Task: estimate the DFT-r2SCAN result for the (013) orthorhombic ZrZnSi surface (Pnma, #62).
Answer: E_surf 1.6 J m-2